Calculated properties

Calculations on Al(CH3CH(CH2)CH3)2* + TaCl5* → Al(CH3CH(CH2)CH3)2Cl* + TaCl4* on the Al-terminated Al3Ta(110) surface with rev-vdW-DF2 yield a Ta-Cl separation at the saddle point for the dissociating bond of 3.09 angstrom, a forming Al-Cl bond distance at the TS of 2.90 angstrom, a magnitude of the imaginary vibrational wavenumber at the saddle point, slab kept rigid of 58 cm^-1, a net adsorbate charge at the transition state from Bader analysis of -2.18 e and a ZPE(TS) − ZPE(reactant state) of 0.00 eV.
With rev-vdW-DF2, we obtain for TaCl2_ads → TaCl_ads + Cl_ads on silicon-terminated TaSi2(10-12) a Ta-Cl separation at the saddle point for the dissociating bond of 3.23 angstrom, a magnitude of the imaginary vibrational wavenumber at the saddle point, slab kept rigid of 27 cm^-1, a net adsorbate charge at the transition state from Bader analysis of -0.12 e and a ZPE(TS) − ZPE(reactant state) of -0.01 eV.
With rev-vdW-DF2, we obtain for TaCl4(ads) → TaCl3(ads) + Cl(ads) on ε-TaN(10-11) (N termination) a Ta-Cl separation at the saddle point for the dissociating bond of 3.22 angstrom, a magnitude of the imaginary vibrational wavenumber at the saddle point, slab kept rigid of 38 cm^-1, a net adsorbate charge at the transition state from Bader analysis of -0.60 e and a ZPE(TS) − ZPE(reactant state) of -0.01 eV.